DFT results

PBE gives PbHg2Zn2S5 in Imm2 (same cell size and shape as CdHg2Zn2S5) a hole effective mass (harmonic mean over directions) of 5.213 m_0.

r²SCAN gives ordered Ba0.5Ca0.5TiO3 in Fm-3m (biaxially strained by +0.75% in the (111) plane) (remark: doubtful: the result may have an error that comes from the set-up or the analysis) a hole effective mass (harmonic mean over directions) of 1.244 m_0.

PBE gives KScSn2O6 in Amm2 (on the lattice of KScTi2O6) a hole effective mass (harmonic mean over directions) of 1.531 m_0.

LDA gives Sn3SO6 in Cmcm (at 2 GPa) (remark: doubtful) a hole effective mass (harmonic mean over directions) of 4.463 m_0.

AM05 predicts that Rb2Sn2O3 in R-3m (+1% biaxial (0001) strain at constant perpendicular cell length) (remark: doubtful: the differences between the cells may be largely numerical noise or rounding) has a hole effective mass (harmonic mean over directions) of 0.258 m_0.

PBE predicts that LaBiSc2O6 in R32 has a hole effective mass (harmonic mean over directions) of 3.640 m_0.

PBE gives NaBiSSe in I41md (-1.5% biaxial (110) strain at constant perpendicular cell length) a hole effective mass (harmonic mean over directions) of 0.133 m_0, a strain energy per atom of 3.571 meV/atom and a mean biaxial stress (tension positive) of -1.409 GPa.

PBE predicts that ScLuTa2O8 in P2 (uniaxial strain ∥ [001]: -1.5%) (remark: doubtful) has a hole effective mass (harmonic mean over directions) of 2.148 m_0.

r²SCAN predicts that Ba2CaTi3O9 in Cmmm (under +3.6% shear between [001] and [100]) (remark: doubtful) has a hole effective mass (harmonic mean over directions) of 1.226 m_0.

MS2 predicts that ordered W0.5Mo0.5SeTe in P3m1 (biaxially strained by -2% in the (0001) plane) has a hole effective mass (harmonic mean over directions) of 1.647 m_0.

PBEsol predicts that AlBiFe2O6 in R3 (-1.5% uniaxial strain along [0001]) has a hole effective mass (harmonic mean over directions) of 1.574 m_0, a largest local spin magnetic moment μ_spin of 3.631 μ_B, a strain energy per atom of 1.237 meV/atom and a longitudinal stress in uniaxial tension (+) or compression (−) of -2.399 GPa.

LDA predicts that ordered Ge0.6Si0.4 in R3m (biaxially strained by -0.8% in the (0001) plane) has a hole effective mass (harmonic mean over directions) of 0.081 m_0.

GLLB-SC gives ordered Ga0.8Al0.2As in Cm a hole effective mass (harmonic mean over directions) of 0.115 m_0.

PBEsol gives CdZnTeSe in R3m (+1.2% shear strain between [1-100] and [0001]) a hole effective mass (harmonic mean over directions) of 0.158 m_0, a strain energy per atom of 0.203 meV/atom and a σ_shear of 0.196 GPa.

PBE gives Lu4AlNbO10 in Cc (remark: doubtful) a hole effective mass (harmonic mean over directions) of 6.565 m_0.

PBE gives rhombohedral Al4C3 (+2.4% [1-100] uniaxial strain, lateral dimensions fixed) a hole effective mass (harmonic mean over directions) of 0.681 m_0, a strain energy per atom of 6.376 meV/atom and a longitudinal stress in uniaxial tension (+) or compression (−) of 7.182 GPa.

PBE gives Pb2BiTaO6 in Fm-3m a hole effective mass (harmonic mean over directions) of 0.336 m_0.

PBEsol+SOC predicts that a sheet of GaSBr (+1% biaxial strain in its plane) has a hole effective mass (harmonic mean over directions) of 0.434 m_0.

PBEsol predicts that PbSrZr2O6 in Fm-3m (remark: doubtful) has a hole effective mass (harmonic mean over directions) of 1.476 m_0.

LDA gives ordered Mg0.75Cd0.25O in Cm (at 6 GPa) a hole effective mass (harmonic mean over directions) of 2.149 m_0.

r²SCAN gives ScInMg2Al2O8 in Pm (at 3 GPa) (remark: doubtful) a hole effective mass (harmonic mean over directions) of 3.227 m_0.

LDA predicts that ordered Ge0.1Si0.9 in Cm has a hole effective mass (harmonic mean over directions) of 0.205 m_0.

GLLB-SC gives PbSb2O6-type CaSb2O6 in P-31m a hole effective mass (harmonic mean over directions) of 4.558 m_0.

r²SCAN gives ZrSiC2 in P63mc (-2.25% [0001] uniaxial strain, lateral dimensions fixed) a hole effective mass (harmonic mean over directions) of 0.750 m_0, a strain energy per atom of 7.916 meV/atom and a longitudinal stress in uniaxial tension (+) or compression (−) of -8.591 GPa.

PBEsol gives willemite-II Si3N4 (+2.4% [001] uniaxial strain, lateral dimensions fixed) (remark: doubtful) a hole effective mass (harmonic mean over directions) of 1.305 m_0.

r²SCAN predicts that Ba2ZrSnO6 in Fm-3m (under +3.6% shear between [001] and [110]) (remark: doubtful) has a hole effective mass (harmonic mean over directions) of 1.252 m_0.

LDA gives ordered HgBr0.5I0.5 in I4mm (+3% biaxial (110) strain at constant perpendicular cell length) a hole effective mass (harmonic mean over directions) of 0.516 m_0, a strain energy per atom of 14.71 meV/atom and a mean biaxial stress (tension positive) of 2.324 GPa.

RPBE gives YGaAl2O6 in Pm (remark: doubtful) a hole effective mass (harmonic mean over directions) of 2.250 m_0.

PBEsol gives ordered In0.5Al0.25Ga0.25N in P3m1 (uniaxial strain ∥ [11-20]: +0.8%) a hole effective mass (harmonic mean over directions) of 0.263 m_0, a strain energy per atom of 0.483 meV/atom and a longitudinal stress in uniaxial tension (+) or compression (−) of 1.567 GPa.

r²SCAN predicts that Sc2O3 in R-3c (at 6 GPa) has a hole effective mass (harmonic mean over directions) of 1.337 m_0.

PW91 gives TiRuO3 in R3c (at 2.5 GPa) a hole effective mass (harmonic mean over directions) of 0.866 m_0.

GFN1-xTB (tight binding) predicts that a nanosheet of ZrSSe (+0.5% equibiaxial in-plane strain) has a hole effective mass (harmonic mean over directions) of 0.496 m_0, a strain energy per atom of 0.427 meV/atom and an average in-plane stress (tensile positive) of 0.319 N/m.